Simulation summary

Within r²SCAN, EuBi₂O₄I(001) (P4/mmm, tetragonal) (terminated by a half-occupied layer of I, with Bi beneath) is found to have an outward relaxation of surface I atoms relative to the slab center of -0.17 angstrom.
An Y-site vacancy in YSc₃Se₆ (P2₁/m, monoclinic) (in the growth regime where the defect forms most readily) was studied in r2SCAN with HSE06 band edges, where its formation energy with the Fermi level at midgap equals 0.55 eV.
A Ti substitutional on Zr in ordered Hf₀.₅Zr₀.₅O₂ (Cmmm, orthorhombic) was studied in r2SCAN with HSE06 band edges, where its (+/0) thermodynamic transition level above the valence band edge equals 0.60 eV, its (+/0) thermodynamic transition level below the conduction band edge equals 4.69 eV, its (0/−) thermodynamic transition level above the valence band edge equals 3.84 eV, its (0/−) thermodynamic transition level below the conduction band edge equals 1.45 eV, its (−/2−) thermodynamic transition level above the valence band edge equals 4.89 eV and its (−/2−) thermodynamic transition level below the conduction band edge equals 0.40 eV.
Within r2SCAN with HSE06 band edges, an interstitial H atom in Ra₂B₅O₉I (Pnn2, orthorhombic) (in the growth regime where the defect forms most readily) is found to have a formation energy with the Fermi level at midgap of 1.25 eV.
The (10-1) surface of CsAuCl4 (C2/c) (ending in Cl over Cl and CsAu) was studied in r2SCAN+rVV10, where its theoretical Eg(surface) equals 2.00 eV.
Within HSE, the (110) surface of CaSn2O5 (P-1) (ending in O over 2 O, from the bulk band edges) is found to have an electron affinity (EA) of 4.3 eV.
Within r²SCAN, a neutral Se-site vacancy in monazite-type SrSeO₄ (Se-rich) is found to have a net moment change of 0.0 μB.
Ta₈Fe(101) (I4/mmm, tetragonal) (terminated by 3 Ta, with Ta₂Fe beneath) was studied in r²SCAN, where its E_vac − EF equals 3.8 eV.
A complex of a F substitutional on O and a F substitutional on O in α-Al₂O₃ was studied in r²SCAN, where its metastable (2+/+) thermodynamic transition level above the valence band edge equals 6.13 eV, its metastable (+/0) thermodynamic transition level above the valence band edge equals 5.63 eV, its metastable (0/−) thermodynamic transition level above the valence band edge equals 6.91 eV and its metastable (−/2−) thermodynamic transition level above the valence band edge equals 7.00 eV.
The (110) surface of YCu4In (F-43m) (ending in YCu2In over 2 Cu and, on the other side, ending in 2 Cu over YCu2In) was studied in r²SCAN, where its mean specific surface energy equals 1.60 J/m² and its azimuthally averaged mean surface stress (tensile > 0) equals 1.2 N/m.
Within r2SCAN+U, WOF₃(100) (P2₁2₁2₁, orthorhombic) (terminated by F (out of OF), with F, F, W, O (out of OF), OF, W, F, F, F, F, W, OF and OF beneath) is found to have an energy of filled surface states above the top of the valence band of 0.79 eV and a directionally averaged tensile surface stress of -0.1 N/m.
Within r2SCAN with HSE06 band edges, a Cd substitutional on Ag in Ag₂SeO₃ (P2₁/c, monoclinic) (Wyckoff position 4e at (0.23, 0.08, 0.13), chemical potentials fixed by the host's decomposition products) is found to have a formation energy with the Fermi level at midgap of 0.75 eV.